First-principles data

Task: estimate the optB86b-vdW result for Mg4Ge4SN7 (P1) (near configuration) (remark: doubtful: it includes the strain energy of another functional's geometry).
Answer: pair interaction energy (negative = attractive) -1.268 eV

Q: What does PBEsol give for a neutral Bi antisite on the Pd site (Bi_Pd) in Pd3Bi2S2 (R-3m) (relative to the pure elements, supercell of 28 atoms)?
A: The formation energy is 2.01 eV.

Task: estimate the MACE-MPA-0 (machine-learned potential) result for the (001) surface of RuO2 (P42/mnm) (4.6 Å film).
Answer: γ_surf 1.74 J/m²

Task: estimate the PBE+D4 result for the (10-10) surface plane of AgHF2 (R-3m) (6.7 Å thin film).
Answer: calculated band gap E_g 1.03 eV